Crystal & Space group & Functional & Result \\
\hline
rhombohedral YLiPCl & #160 & PBE+D3(BJ) & effective mass of electrons 0.78 m_e \\
PtAu & Pm-3m & EAM (force field) & total energy with respect to the Pm structure 12.61 meV/atom \\